DFT results

LaAg2O4 [I41/a, #88] was studied in r2SCAN meta-GGA, where its mean atomic volume equals 14 Å³ per atom.